Computed values

According to DD-PBE0 on HSE06 geometries, rhenium on the silicon site (Re(Si)) in 4H-SiC (4H polytype, charge +2, spin 1/2, on the quasi-cubic site of Si, about C1 symmetry, nucleus: C with 3 Si at 1.92 to 1.94 Å and 1 Re at 1.94 Å, 1.94 Å from the atom with the most spin) has an isotropic ¹³C hyperfine coupling constant of -12.8 MHz, a dipolar ¹³C hyperfine coupling constant T (A∥ = a_iso + 2T) of 3.64 MHz and an atomic spin population (Voronoi partitioning) of 0.030 electrons.

According to ωB97X-D3(BJ), gaseous V(NtBu)Cl3⁺ (doublet, cation of: (tert-butylimido)trichlorovanadium) (remark: the ion is at best metastable) has a Hirshfeld charge on V of 0.44 e, a Hirshfeld charge on the NtBu ligand of 0.44 e, a least positive Hirshfeld charge at a single Cl center of 0.01 e, a maximum Cl partial atomic charge (Hirshfeld) of 0.07 e, a Hirshfeld ρ_s(V) of -0.03 and a Hirshfeld spin population on the NtBu ligand of 0.84.

At the DD-r2SCAN level, the vacancy-sulfur pair (V(Ga)–S(N)) in hexagonal GaN (ground-state configuration in each charge state) (remark: the spin is unsure; its two charges lie on unlike sites or axes; not checked against measurements) shows a donor level (+/0) above E_v of 1.45 eV, a ∂(ε(+1/0) − E_VBM)/∂P of -7 meV/GPa and a pressure coefficient of E_C − ε(+1/0) of 44 meV/GPa.

According to PBEsol ΔSCF on r2SCAN+rVV10 geometries, a Ta atom (in a molecule with no bond to the surface; bonded to 5 N) of intact adsorbed Ta(NMe2)5 on hydroxylated α-Al2O3(0001) termination with 15.3 μ-OH/nm² (θ = 0.73 nm⁻²) (remark: its lab check passed, but had no case like this; its calibration, in a metal, may not carry over; less sure for a transition metal in a compound) has a Ta 4f7/2 BE (vs. E_vac of the adsorbate-free surface, one-point calibration to experiment) of 28.20 eV.

At the HISS level, the oxygen-aluminum pair (O(i)–Al(Ga)) in ZnGaInO4 [P2/m] (ordered-cation model, N↑ − N↓ equivalent to 1 μB at q = +1 and 0 μB at q = 0) (remark: such values missed their lab check) shows an emission FWHM at 0 K for electron capture in charge state +1 of 0.61 eV.

According to ωB97M-V//ωB97X-D3(BJ), YCl2(NiPr2) → YCl(NiPr2) + Cl (gas phase) (remark: not checked against measurements) has a bond dissociation energy (BDE) at 0 K of 5.54 eV.

At the BEEF-vdW on rev-vdW-DF2 geometries level, an ordered monolayer of the carboxylic acid C11H5F17O2 (R-COOH → RCOO* + ½ H2, R = 1H,1H,2H,2H-perfluorodecyl) on bare Ti(0001) substrate (coverage 2.69 molecules nm⁻², 1 per surface cell) (remark: this kind of calculation missed its lab check; r2SCAN+rVV10's magnetism here may be an artefact; such changes were mostly too negative; a carboxylate has bent over, and binds through its carbon too; without spin, though the layer may be magnetic) shows a coating-induced work function change of -0.76 eV.

At the DD-r2SCAN level, Zn on Ti's site in anatase TiO2 [I41/amd] (net spin 1 μB at charge +1 and 0 μB at charge 0) (remark: the same atoms are lower as another defect) shows a generalized coordinate change ΔQ, charge states +1/0 of 2.61 amu^½ Å and a maximum ionic displacement between the +1 and 0 charge states of 0.21 Å.

At the harmonic transition-state theory on optB88-vdW//rev-vdW-DF2 level, Co(CH3N(CH3)CH2CHN(CH3)CH3)Cl2(a) → CoCl2(a) + CH3N(CH3)CH2CHN(CH3)CH3(a) on cobalt (0001) (remark: the same calculation in rev-vdW-DF2 missed its lab check on barriers) shows a log10 k_f(200 °C) in s⁻¹ of 11.7, a log10 k_f(300 °C) in s⁻¹ of 11.9 and a log10 k_f(400 °C) in s⁻¹ of 12.0.

According to r²SCAN, the V_Ti–H complex in Ti5Si3 [P6_3/mcm] (most stable inequivalent Ti site, H coordinated by 5 Ti, vacancy formation included, μ_H from H2 gas, μ_Ti from elemental Ti) (remark: not checked against measurements; a site further from the vacancy may bind it more) has an energy of solution ΔE_sol (ZPE not included) of 2.70 eV and a ZPE-corrected solution energy of 2.70 eV.

At the RPBE on r2SCAN geometries level, Au(i) diffusion in Ta5N6 [P6_3/mcm] (remark: not checked against measurements; may be a little too low, as the path may rely on the cell's periodic images) shows a migration energy in the (001) plane of 3.38 eV, an upper-bound activation energy for migration in three dimensions of 5.89 eV and a transition-state solution energy of Au, highest saddle, vs. elemental bulk Au of 9.35 eV.

According to r2SCAN ΔSCF on r2SCAN+rVV10 geometries, a C atom (bonded to 3 H and C; one of 2 alike) of intact adsorbed Ru(EtCp)2 on monoclinic HfO2 with a fluorinated (001) face carrying bridging fluorine at an areal density of 7.6 nm⁻² (θ = 0.95 nm⁻²) (remark: its lab check passed, but had no case like this; one of several forms of this termination; the surface is metastable, as it has a lower form) has a C 1s BE (vs. E_vac of the adsorbate-free surface, one-point calibration to experiment) of 289.91 eV.

At the harmonic transition-state theory on optB88-vdW//rev-vdW-DF2 level, the decomposition of SiCl4* into SiCl3* and Cl* over Si-terminated C54 TiSi2(111) with CH3CH(CH3)O preadsorbed at 3.7 × 10¹⁴ cm⁻² (surface cell area 1.36 nm²) (remark: the same calculation in rev-vdW-DF2 missed its lab check on clean surfaces' barriers; the surface itself rearranges; the barrier may be too low, as DFT didn't follow the whole path; may be too fast, as any rise to the separated fragments isn't counted) shows a log10 k_f(200 °C) in s⁻¹ of 4.8, a log10 k_f(300 °C) in s⁻¹ of 6.3, a log10 k_f(400 °C) in s⁻¹ of 7.4 and a log10 of the reactive sticking probability at 300 °C, assuming no blocking by the layer of -3.8.

At the HSE06+D3(BJ)//r2SCAN+rVV10 level, single-atom Pt on H-saturated diamond(111) (one H per top-layer C) (remark: the same calculation in r2SCAN+rVV10 missed its lab check on metal adatoms; it has partly or wholly broken a bond of the surface) shows an energy of adsorption from the free atom (negative for stable adsorption) of -2.320 eV.

At the RPBE on r2SCAN geometries level, Be migration by the vacancy mechanism in TiB2 [P6/mmm] (on Ti's site, paired with a vacancy of Ti) (remark: not checked against measurements; activation energies built on it missed their lab check) shows a migration energy in the (001) plane of 4.53 eV, an upper-bound activation energy for migration in three dimensions of 8.24 eV and an E_saddle,max (solute hops) − E_min (solute–vacancy pair) of 4.53 eV.

At the rev-vdW-DF2 level, AlH3(N(CH3)3) adsorbed on Rh(111) precovered with 1.3 hfac per nm² (1.57 nm² cell, hfac: hexafluoroacetylacetonate) (remark: it may split as it lands) shows a smallest bond length between Al of the adsorbate and Rh of the surface of 2.39 Å, a smallest bond length between H of the adsorbate and Rh of the surface of 1.63 Å, an Al–N bond distance in the adsorbate of 1.97 Å, a longest C-N bond length in the adsorbate of 1.50 Å and a longest Al-H bond length in the adsorbate of 1.91 Å.

According to r2SCAN+rVV10, the etch step (*O)Si(OH)3 + H2O(g) → *OH + Si(OH)4(g) (H2O breaking the last Si-O back bond; once the site has reacted with 2 H2O) on α-cristobalite SiO2(101) with 4.9 NH2 per nm² (1.63 nm² cell) (remark: the surface is metastable, as it has a lower form) has a highest occupied orbital energy ε_HOMO of the slab relative to E_vac (post-step, any volatile product removed) of -5.82 eV, a lowest unoccupied orbital energy ε_LUMO of the slab relative to E_vac (post-step, any volatile product removed) of -0.59 eV and a change in outward dipole moment per cell after the reaction step and removal of any gaseous product, relative to the surface before the step of -0.12 e Å.

At the r2SCAN + one-dimensional multiphonon theory with HSE06 coupling level, a nitrogen–aluminum divacancy (V(N)–V(Al)) in wurtzite AlN [P6_3mc] (total magnetization (μB): 1 for q = -1, 0 for q = -2) (remark: the carrier changes its orbital on the way; from an extrapolated curve; other routes probably dominate; such values missed their lab check badly, and real capture can be far faster) shows a hole capture cross-section σ_p at room temperature via direct multiphonon emission, defect charge q = -2 before capture of 3.7e-16 cm².

According to r2SCAN on HSE06 geometries, the tellurium-aluminum pair (Te(Si)–Al(Si)) in diamond cubic Si (charge 0, spin 1/2, about C3v symmetry, nucleus: Si with 4 Si at 2.35 to 2.36 Å, 3.64 Å from the atom with the most spin, mean of 6 alike) (remark: the cell is far too small for this state; the isotropic part lacks core polarization) has a ²⁹Si a_iso of -11.0 MHz and an anisotropic ²⁹Si hyperfine constant b (A∥ = a + 2b) of -0.55 MHz.

At the DD-PBE0 level, oxygen vacancy in amorphous mixed In–Sn oxide, metal ratio In:Sn = 1:1 (electron chemical potential at the CBM, 12 sampled sites that can bind excess electrons) (remark: a learned potential made the glass; not checked against measurements) shows a percentage of sites with q = 0 as the lowest-energy charge state of 58 % and a percentage of sites with q = +2 as the lowest-energy charge state of 42 %.

According to RPBE ΔSCF on r2SCAN+rVV10 geometries, a C atom (bonded to O and 2 C; one of 2 alike) of intact adsorbed 2,2,6,6-tetramethyl-3,5-heptanedione (enol) on (2×2)-O/Ru(0001) (0.25 ML, hcp hollow) (θ = 0.57 nm⁻²) (remark: its lab check passed, but had no case like this) has a C 1s core-level binding energy relative to E_F (calibrated against one experimental peak) of 285.49 eV.

According to PBEsol (partly with r2SCAN force constants) + T-matrix and Boltzmann transport, Fe on Al's site in AlSb [F-43m] (neutral, 5 unpaired electrons, 1e20 defects/cm³) (remark: the same calculation in r2SCAN missed its lab check; leaves out scattering by the defect's spin or reorientation) has a lattice thermal conductivity suppression (1 − κ_L/κ_L,0) at room temperature of 34 % and an additional thermal resistivity at room temperature of 12 m K/kW.

At the GGA-PBEsol level, Ru at the coincidence-lattice interface between Rh(111) and Si-terminated 3C-SiC(111) (A = 0.75 nm² per solute, coincidence lattice of 4:3 surface meshes, azimuthal rotation 30°, SiC strained by 0.7% and 0.7%) (remark: the same calculation in r2SCAN missed its lab check; an idealized interface, with no sites tried inside the SiC; the conductor would break within itself first) shows an effect of solute on work of separation, per solute atom, Rice-Wang (positive = cohesion-enhancing, negative = embrittling), Rh-side fracture surface carrying the solute of -0.11 eV.

According to PBEsol on r2SCAN+rVV10 geometries, a t-Hf0.5Zr0.5O2 (101) slab in vacuum (P42/nmc, 6 cation layers) (indexed on a 3.6 × 3.6 × 5.2 Å cell, Hf and Zr in alternate planes, with 2 H2O taken up on each face, doped with 2 Gd for Hf and 1 O vacancy per 45 Å² cell, dopants in the second cation layer at the face with the higher vacuum level before doping) (remark: not checked against measurements; includes a lasting rearrangement of the host; includes a move of the O vacancy to the surface) has a doping reaction energy (reactant: bixbyite Gd2O3, by-product: monoclinic HfO2) of -0.443 eV per Gd.